DFT results

Pb<sub>6</sub>Se<sub>3</sub>STe<sub>2</sub> (space group C2, no. 5)
functional: LDA
remark: doubtful: it includes the strain energy of another functional's geometry
mixing energy relative to Pb<sub>3</sub>S<sub>2</sub>Te and Pb<sub>3</sub>Se<sub>2</sub>Te in the Immm structure: 1.283 meV/atom

Pb3SeSTe (space group C2/c, no. 15)
functional: PBEsol
mixing energy relative to Pb<sub>3</sub>S<sub>2</sub>Te and Pb<sub>3</sub>Se<sub>2</sub>Te in the Immm structure: 2.189 meV/atom